First-principles data

ωB97X-D3(BJ) predicts that gaseous Ni(CO)3(OH2)⁺ (doublet, cation of: aquatricarbonylnickel) has a centre-to-ligand Ni–C distance of 1.963 angstrom, a centre-to-ligand Ni–O distance of 2.077 angstrom, a smallest C–Ni–C bond angle of 100 deg, a θ_max(C–Ni–C) of 126 deg, a smallest C–Ni–O bond angle of 99 deg and a ∠(C–Ni–O)_max of 137 deg.
ωB97X-D3(BJ) gives the gas-phase conversion of Ni(CH2CHCH2)2 to Ni(CH2CHCH2)(SiH3) via silylation by SiH4 with release of CH3CHCH2 a length of the reacting Ni–C bond in the first reactant of 1.97 angstrom, a Mayer bond order of the reacting Ni-C bond in the first reactant of 1.75, a Hirshfeld charge q_Ni in reactant 1 of 0.10 e, a length of the reacting H–Si bond in the second reactant of 1.48 angstrom and a H–Si Mayer bond order in the second reactant (reacting bond) of 0.96.